Computed values

formula, symmetry, case, theory, surface energy [J m⁻²]
(010)-oriented LaCrSe3 surface, Pnma, 7.9 Å film, PET-OMat-S (machine-learned potential), 0.65